clean W(110) surface after addition of 7.1 Cl/nm², recoil ejection of WCl from the surface, WCl with its shared ligands kicked outward normal to the surface, its W bonded to 10 surface W and 1 surface Cl atoms, its Cl atoms making 2 bonds to surface W, W 1.93 Å under the uppermost atom, 0.85 nm², 0 K, one run at 12.68 eV recoil / r2SCAN molecular dynamics / rise of the WCl (at 176.33 fs): 3.50 Å / rise of the WCl (at 241.58 fs): 4.02 Å / rise of the WCl (at 330.89 fs): 4.51 Å